Calculated properties

Crystal, Space group, System, Method, Conduction-band effective mass [m0]
NaBiHf2O6, "R3, no. 146", on the lattice of NaBiTi2O6, r²SCAN, 0.54